Calculated properties

compound	space group	case	theory	remark	result
NbW<sub>4</sub>S<sub>8</sub>Se<sub>2</sub>	Cm, monoclinic	V<sub>W</sub><sup>0</sup> defect (next to 4 S and 2 Se), 30-atom cell, chemical potentials of the pure elements	optB88-vdW	doubtful: it includes the strain energy of another functional's geometry	formation energy 5.33 eV
Ta3W2Ru	P4/mmm	(110) surface, 9.0 Å film	r2SCAN	-	calculated band gap 0.00 eV